Within r2SCAN+rVV10, PtTe (P42/mmc) is found to have an interband transition threshold of 0.85 eV, a total solar absorptance of an opaque surface of 57 %, a daylight transmission at 10 nm thickness of 20 %, an energy width ΔE of the hyperbolic window of 0.00 eV and an avg. Im ε_inter for λ from 800 to 2500 nm of 3.0.
Ba2CuSbO6 (I4/mmm) was studied in DFT-r2SCAN, where its interband transition threshold equals 0.58 eV, its total solar absorptance of an opaque surface equals 68 %, its daylight transmission at 10 nm thickness equals 64 %, its energy width ΔE of the hyperbolic window equals 0.00 eV and its avg. Im ε_inter for λ from 800 to 2500 nm equals 8.0.
CdTlSb (Pnma) was studied in r2SCAN+rVV10, where its interband transition threshold equals 0.52 eV, its total solar absorptance of an opaque surface equals 42 %, its daylight transmission at 10 nm thickness equals 11 %, its energy width ΔE of the hyperbolic window equals 0.00 eV and its avg. Im ε_inter for λ from 800 to 2500 nm equals 21.
RuAsO4 (I41md) was studied in DFT-r2SCAN, where its interband transition threshold equals 0.46 eV, its total solar absorptance of an opaque surface equals 69 %, its daylight transmission at 10 nm thickness equals 58 %, its energy width ΔE of the hyperbolic window equals 0.00 eV and its avg. Im ε_inter for λ from 800 to 2500 nm equals 6.7.
Within DFT-r2SCAN, ZrNiSn (P63mc) is found to have an interband transition threshold of 0.52 eV, a total solar absorptance of an opaque surface of 50 %, a daylight transmission at 10 nm thickness of 21 %, an energy width ΔE of the hyperbolic window of 0.00 eV and an avg. Im ε_inter for λ from 800 to 2500 nm of 16.
Ag3Sc3SnSe8 (R-3m) was studied in DFT-r2SCAN, where its interband transition threshold equals 1.06 eV, its total solar absorptance of an opaque surface equals 70 %, its daylight transmission at 10 nm thickness equals 53 %, its energy width ΔE of the hyperbolic window equals 0.00 eV and its avg. Im ε_inter for λ from 800 to 2500 nm equals 0.97.